{"formula": "trigonal ordered MoS0.25Se1.75", "sg": "P3m1, no. 156", "case": "neutral molybdenum vacancy (site 1 of 4), supercell of 36 atoms", "xc": "PBE+D3(BJ)", "remark": "doubtful: the moment doesn't fit the electron count, so bands are partly filled on this k-mesh", "net spin moment of the cell [μB]": 0.750, "largest spin moment on one atom [μB]": 0.122}
{"formula": "hexagonal HfN (10-10)", "sg": "P63/mmc, no. 194", "case": "10.8 Å thick", "xc": "DFT-PBEsol", "density of states within about 0.2 eV of the Fermi level [states/eV per atom]": 0.380}